{"formula": "FeLiS2O8", "sg": "C2/m", "case": "+1.5% biaxial strain in the (100) plane, other dimensions held", "xc": "DFT (PBEsol)", "mean distance to the nearest neighbour [Å]": 1.559, "shortest distance from S to its first shell of neighbours [Å]": 1.449, "longest distance from S to its first shell of neighbours [Å]": 1.507}
{"formula": "Co3TaTi2", "sg": "P4/mmm", "case": "on the lattice of Ti2TaRu3", "xc": "DFT-LDA", "mean distance to the nearest neighbour [Å]": 2.594, "mean distance from the Co site to its first shell of neighbours [Å]": 2.797}
{"formula": "ordered In0.75Ga0.25N", "sg": "P3m1", "case": "+2% biaxial strain in the (0001) plane, other dimensions held", "xc": "DFT (PBE)", "mean distance to the nearest neighbour [Å]": 2.124, "shortest distance from N to its first shell of neighbours [Å]": 1.966, "longest distance from N to its first shell of neighbours [Å]": 2.223}
{"formula": "WNbTe4", "case": "2D slab", "xc": "DFT (PBEsol)", "mean distance to the nearest neighbour [Å]": 2.725, "height between the outermost atoms [Å]": 3.828, "lattice constant a [Å]": 3.528, "lattice constant b [Å]": 6.115, "mean distance from the Te site to its 3 nearest neighbours [Å]": 2.748}
{"formula": "SbTaSe4", "sg": "P-6m2", "case": "-3% biaxial strain in the (0001) plane, other dimensions held", "xc": "PBE+D3(BJ)", "mean distance to the nearest neighbour [Å]": 2.677, "shortest distance from Se to its first shell of neighbours [Å]": 2.592, "longest distance from Se to its first shell of neighbours [Å]": 2.761}
{"formula": "ordered HfMo0.5W0.5Si4", "sg": "C222", "case": "on the lattice of Ti2MoWSi8", "xc": "DFT (PBE)", "mean distance to the nearest neighbour [Å]": 2.514, "mean distance from the Hf site to its 14 nearest neighbours [Å]": 2.821}
{"formula": "ordered Cd0.5Zn0.5S", "sg": "R3m", "case": "+3.38% shear strain between [11-20] and [1-100]", "xc": "DFT (PBE)", "mean distance to the nearest neighbour [Å]": 2.405, "shortest distance from Zn to its first shell of neighbours [Å]": 2.345, "longest distance from Zn to its first shell of neighbours [Å]": 2.442}
{"formula": "In4N3Cl3", "sg": "Cm", "case": "+1% biaxial strain in the (001) plane, other dimensions held", "xc": "DFT (PBEsol)", "mean distance to the nearest neighbour [Å]": 2.224, "shortest distance from Cl to its first shell of neighbours [Å]": 2.432, "longest distance from Cl to its first shell of neighbours [Å]": 2.820}
{"formula": "CdGeH3F3", "sg": "Pmmm", "case": "on the lattice of CdSnH3F3", "xc": "DFT (PBEsol)", "mean distance to the nearest neighbour [Å]": 1.895, "mean distance from the Ge site to its 6 nearest neighbours [Å]": 1.911}
{"formula": "HfMoCo4", "sg": "F-43m", "case": "on the lattice of TiMoCo4", "xc": "DFT (PBEsol)", "mean distance to the nearest neighbour [Å]": 2.447, "mean distance from the Hf site to its 16 nearest neighbours [Å]": 2.745}
{"formula": "HfSeTe", "sg": "P-6m2", "case": "on the lattice of MoSeTe", "xc": "PBE+D3(BJ)", "mean distance to the nearest neighbour [Å]": 2.740, "mean distance from the Hf site to its 6 nearest neighbours [Å]": 2.740}
{"formula": "KBiTi2O6", "sg": "Pmm2", "case": "on the lattice of KBiZr2O6", "xc": "DFT (PBE)", "mean distance to the nearest neighbour [Å]": 2.054, "mean distance from the Ti site to its 6 nearest neighbours [Å]": 2.129}
{"formula": "InNaO", "sg": "P-42m", "case": "on the lattice of InAgO", "xc": "DFT (PBEsol)", "mean distance to the nearest neighbour [Å]": 2.128, "mean distance from the Na site to its 2 nearest neighbours [Å]": 2.091}
{"formula": "ScLiSe2", "sg": "Pna2_1", "case": "on the lattice of LiInSe2", "xc": "r2SCAN meta-GGA", "mean distance to the nearest neighbour [Å]": 2.568, "mean distance from the Sc site to its 4 nearest neighbours [Å]": 2.568}
{"formula": "orthorhombic Sb2Se3", "sg": "Pnma", "case": "-2.25% biaxial strain in the (100) plane, other dimensions held", "xc": "r2SCAN+D3(BJ)", "mean distance to the nearest neighbour [Å]": 2.653, "shortest distance from Sb to its first shell of neighbours [Å]": 2.610, "longest distance from Sb to its first shell of neighbours [Å]": 2.985}
{"formula": "Zr2NCl", "sg": "P-6m2", "case": "+2.4% biaxial strain in the (0001) plane, other dimensions held", "xc": "DFT (PBE)", "mean distance to the nearest neighbour [Å]": 2.472, "shortest distance from Zr to its first shell of neighbours [Å]": 2.365, "longest distance from Zr to its first shell of neighbours [Å]": 2.365}
{"formula": "CsCl-type AuLi", "case": "+1.2% shear strain between [001] and [110]", "xc": "DFT (PBEsol)", "mean distance to the nearest neighbour [Å]": 2.632, "shortest distance from Au to its first shell of neighbours [Å]": 2.632, "longest distance from Au to its first shell of neighbours [Å]": 2.662}
{"formula": "MoFeAl6", "sg": "C2/m", "case": "+2.4% biaxial strain in the (100) plane, other dimensions held", "xc": "DFT (PBEsol)", "mean distance to the nearest neighbour [Å]": 2.696, "shortest distance from Mo to its first shell of neighbours [Å]": 2.749, "longest distance from Mo to its first shell of neighbours [Å]": 2.866}
{"formula": "Ti6C5", "sg": "C2/m", "case": "on the lattice of Hf6C5", "xc": "r2SCAN meta-GGA", "mean distance to the nearest neighbour [Å]": 2.128, "mean distance from the Ti site to its 5 nearest neighbours [Å]": 2.283}
{"formula": "W2SeO9", "sg": "P4/mmm", "case": "on the lattice of W2MoO9", "xc": "DFT (PBE)", "mean distance to the nearest neighbour [Å]": 1.912, "mean distance from the Se site to its 6 nearest neighbours [Å]": 1.910}
{"formula": "Bi2Se3", "case": "2D slab, +3.2% biaxial strain in its plane", "xc": "DFT (PBEsol)", "mean distance to the nearest neighbour [Å]": 2.775, "height between the outermost atoms [Å]": 5.903, "shortest distance from Bi to its first shell of neighbours [Å]": 2.699, "longest distance from Bi to its first shell of neighbours [Å]": 3.182}
{"formula": "AlCd2Ca2As", "sg": "P-6", "case": "+1% biaxial strain in the (0001) plane, other dimensions held", "xc": "DFT (PBEsol)", "mean distance to the nearest neighbour [Å]": 2.892, "shortest distance from Al to its first shell of neighbours [Å]": 2.751, "longest distance from Al to its first shell of neighbours [Å]": 3.167}
{"formula": "Ni2CoFe", "sg": "Pmma", "case": "on the lattice of FePtNi2", "xc": "DFT (PBEsol)", "mean distance to the nearest neighbour [Å]": 2.545, "mean distance from the Co site to its 12 nearest neighbours [Å]": 2.565}
{"formula": "BaSiCS", "case": "2D slab, on the lattice of PbSiCS", "xc": "DFT (PBEsol)", "mean distance to the nearest neighbour [Å]": 2.061, "height between the outermost atoms [Å]": 4.259, "mean distance from the Ba site to its 3 nearest neighbours [Å]": 2.469}
{"formula": "Ni6PtMn", "sg": "Fm-3m", "case": "+2.25% uniaxial strain along [001], other dimensions held", "xc": "DFT (PBEsol)", "mean distance to the nearest neighbour [Å]": 2.519, "shortest distance from Ni to its first shell of neighbours [Å]": 2.519, "longest distance from Ni to its first shell of neighbours [Å]": 2.548}
{"formula": "NiPS3", "sg": "C2/m", "case": "+1% biaxial strain in the (001) plane, other dimensions held", "xc": "r2SCAN+rVV10", "mean distance to the nearest neighbour [Å]": 2.120, "shortest distance from P to its first shell of neighbours [Å]": 2.035, "longest distance from P to its first shell of neighbours [Å]": 2.159}
{"formula": "Pt6STe5", "sg": "Cm", "case": "+1.8% shear strain between [100] and [010]", "xc": "DFT (PBEsol)", "mean distance to the nearest neighbour [Å]": 2.505, "shortest distance from S to its first shell of neighbours [Å]": 2.342, "longest distance from S to its first shell of neighbours [Å]": 2.345}
{"formula": "cubic perovskite BaLiF3", "case": "+4.5% shear strain between [110] and [001]", "xc": "DFT (PBEsol)", "mean distance to the nearest neighbour [Å]": 2.133, "shortest distance from F to its first shell of neighbours [Å]": 1.978, "longest distance from F to its first shell of neighbours [Å]": 1.978}
{"formula": "GeSe", "case": "sheet, -3% biaxial strain in its plane", "xc": "DFT (PBEsol)", "mean distance to the nearest neighbour [Å]": 2.518, "height between the outermost atoms [Å]": 2.719, "shortest distance from Ge to its first shell of neighbours [Å]": 2.518, "longest distance from Ge to its first shell of neighbours [Å]": 2.664}
{"formula": "Ti2WMoS8", "sg": "P3m1", "case": "+3.6% shear strain between [1-100] and [11-20]", "xc": "rev-vdW-DF2", "mean distance to the nearest neighbour [Å]": 2.409, "shortest distance from S to its first shell of neighbours [Å]": 2.404, "longest distance from S to its first shell of neighbours [Å]": 2.445}
{"formula": "FeRuBi2O6", "sg": "R3", "case": "+2.25% shear strain between [1-100] and [0001]", "xc": "DFT (PBEsol)", "mean distance to the nearest neighbour [Å]": 2.066, "shortest distance from Fe to its first shell of neighbours [Å]": 1.963, "longest distance from Fe to its first shell of neighbours [Å]": 2.142}
{"formula": "CuAgLa2As4", "sg": "P-4m2", "case": "on the lattice of La2AgCuSb4", "xc": "DFT (PBE)", "mean distance to the nearest neighbour [Å]": 2.988, "mean distance from the As site to its first shell of neighbours [Å]": 3.075}